We ran transition-state theory on optB88-vdW//r²SCAN+rVV10 on the reaction Ru(C6H6)(chd) → Ru(chd)* + C6H6* (Ru(C6H6)(chd) = (benzene)(1,3-cyclohexadiene)ruthenium) on bare Cu(111) (0.88 nm² cell, gas at 10 Pa) (remark: r2SCAN+rVV10 missed its lab check on sticking probabilities; from a constrained structure, not a true saddle; with estimated vibrations) and found that its log10 of the rate constant from the adsorbed state in s⁻¹ at 250 °C is -1.9.

We ran transition-state theory on rev-vdW-DF2//r²SCAN+rVV10 on the reaction CoCp(CO)2 → Co(C5H5)(CO)* + CO* (CoCp(CO)2 = dicarbonyl(cyclopentadienyl)cobalt) on clean molybdenum (110) surface (1.12 nm² cell, gas at 10 Pa) (remark: this method missed its lab check on sticking probabilities; a structure isn't fully relaxed; the adsorbed molecule has a nearly broken bond) and found that its log10 of the rate constant from the adsorbed state in s⁻¹ at 250 °C is 7.5.

We ran transition-state theory on rev-vdW-DF2//r²SCAN+rVV10 on the reaction NiCp2 → C10H9Ni* + H* (by C-H scission; NiCp2 = bis(cyclopentadienyl)nickel) at a full inhibitor layer of aniline (bound by aniline → C6H6N* + ½ H2; 1.9 per nm²) on clean ruthenium (0001) surface (1.57 nm² cell, gas at 10 Pa) (remark: not checked against measurements; from a constrained structure, not a true saddle; the top may be a constrained point on the way into the layer; with estimated vibrations) and found that its log10 of the rate constant from the adsorbed state in s⁻¹ at 250 °C is 10.5, its base-10 logarithm of the reverse rate coefficient in s⁻¹ at 250 °C is 4.0 and its log10 of the reaction probability per impingement at T = 250 °C is -0.4.

We ran transition-state theory on HSE06-D3(BJ)//r²SCAN+rVV10 on the reaction O-H* + MoCl5 → O-MoCl4* + HCl at a full inhibitor layer of phenol (bound by phenol + OH* → C6H5O* + H2O; 4.1 per nm²), less one molecule per cell, on OH-terminated amorphous SiO2 (4.1 OH nm⁻²) (1.45 nm² cell, gas at 10 Pa) (remark: not checked against measurements; one patch of a glass that a learned potential made; the slab has a lower form; with estimated vibrations) and found that its log10 of the rate constant from the adsorbed state in s⁻¹ at 400 °C is -5.9.

We ran transition-state theory on rev-vdW-DF2//r²SCAN+rVV10 on the reaction MoCp2H2 → MoH(C5H5)2* + H* (MoCp2H2 = bis(cyclopentadienyl)dihydridomolybdenum) on OH-terminated amorphous HfO2 (6.7 OH nm⁻²) (1.19 nm² cell, gas at 10 Pa) (remark: this method missed its lab check on sticking probabilities; from a constrained structure, not a true saddle; one patch of a glass that a learned potential made; with estimated vibrations) and found that its log10 of the rate constant from the adsorbed state in s⁻¹ at 250 °C is -12.0.

We ran transition-state theory on HSE06-D3(BJ)//r²SCAN+rVV10 on the reaction Mo(CO)6 → MoC6O6(NH2)* (in which the surface's Si-N bond parts, with what it took from the surface in brackets) at a full inhibitor layer of octylphosphonic acid (bound by OctPO3H2 + NH2* → PC8H18O3* + NH3; 4.3 per nm²) on NH2/NH-terminated amorphous Si3N4 (4.3 NH2/nm², 4.3 NH/nm²) (1.16 nm² cell, gas at 10 Pa) (remark: not checked against measurements; from a constrained structure, not a true saddle; its edge-sharing tetrahedra may be unusually reactive; one patch of a glass that a learned potential made; other bonds change too; the slab has a lower form; with estimated vibrations) and found that its log10 of the rate constant from the adsorbed state in s⁻¹ at 250 °C is -68.3.

We ran transition-state theory on rev-vdW-DF2//r²SCAN+rVV10 on the reaction O-[C4H12NSi]* + MoCl5 → O-MoCl4* + [C4H12NSi]Cl at a full inhibitor layer of bis(dimethylamino)dimethylsilane (bound by SiMe2(NMe2)2 + H* → SiC4H12N* + C2H7N; 1.8 per nm²) on OH-terminated amorphous Al2O3 (7.2 OH nm⁻²) (1.11 nm² cell, gas at 10 Pa) (remark: not checked against measurements; an unconfirmed saddle; one patch of a glass that a learned potential made; other bonds change too; the slab has a lower form; with estimated vibrations) and found that its log10 of the rate constant from the adsorbed state in s⁻¹ at 400 °C is 3.6.

When the reaction [C4H9S]* + HfI4 → I* + [C4H9S]HfI3 at a full inhibitor layer of butanethiol (bound by BuSH → C4H9S* + ½ H2; 6.1 per nm²), less one molecule per cell, on clean tungsten (110) surface (1.48 nm² cell, gas at 10 Pa) is calculated with transition-state theory on rev-vdW-DF2//r²SCAN+rVV10 (remark: not checked against measurements; from a constrained structure, not a true saddle; the reference layer relaxed to a lower form; the top may be a constrained point on the way into the layer; with estimated vibrations), the log10 of the rate constant from the adsorbed state in s⁻¹ at 250 °C is -12.0.

We ran transition-state theory on rev-vdW-DF2//r²SCAN+rVV10 on the reaction [C6H6N]* + ZrCp(NMe2)3 → NMe2* + [C6H6N]Zr(C5H5)(NMe2)2* (ZrCp(NMe2)3 = (cyclopentadienyl)tris(dimethylamido)zirconium) at a full inhibitor layer of aniline (bound by aniline → C6H6N* + ½ H2; 4.5 per nm²), less one molecule per cell, on clean TiN(100) (1.78 nm² cell, gas at 10 Pa) (remark: not checked against measurements; with estimated vibrations) and found that its log10 of the rate constant from the adsorbed state in s⁻¹ at 250 °C is -14.8.

We ran transition-state theory on rev-vdW-DF2//r²SCAN+rVV10 on the reaction O-[C6H11]* + MoO2Cl2 → O-MoOCl2(O[C6H11])* at a full inhibitor layer of 3-hexyne (bound by hexyne + H* → C6H11*; 2.7 per nm²), less one molecule per cell, on amorphous WO3 with 4.1 OH per nm² (a model of tungsten's native oxide) (1.46 nm² cell, gas at 10 Pa) (remark: not checked against measurements; one patch of a glass that a learned potential made; with estimated vibrations) and found that its log10 of the rate constant from the adsorbed state in s⁻¹ at 400 °C is -3.0.

When the reaction Hf(NMe2)4 → C8H23HfN4* + H* (by C-H scission; Hf(NMe2)4 = tetrakis(dimethylamido)hafnium) at a full inhibitor layer of butanethiol (bound by BuSH → C4H9S* + H*; 5.1 per nm²), less one molecule per cell, on clean C54-TiSi2(001) (1.57 nm² cell, gas at 10 Pa) is calculated with transition-state theory on r²SCAN+rVV10 (remark: not checked against measurements; an unconfirmed saddle; the slab has a lower form; with estimated vibrations), the log10 of the rate constant from the adsorbed state in s⁻¹ at 250 °C is -12.3.

When the reaction RuCpEt(CO)2 → C9H9O2Ru* + H* (by C-H scission, on the surface's metal atoms; RuCpEt(CO)2 = dicarbonyl(cyclopentadienyl)(ethyl)ruthenium) on bare cubic TaN(100), distorted (1.54 nm² cell, gas at 10 Pa) is calculated with transition-state theory on optB88-vdW//r²SCAN+rVV10 (remark: r2SCAN+rVV10 missed its lab check on sticking probabilities; a structure isn't fully relaxed; its electronic state is in doubt; the ideal slab's distortion is peculiar to this cell; with estimated vibrations), the log10 of the rate constant from the adsorbed state in s⁻¹ at 250 °C is 0.6.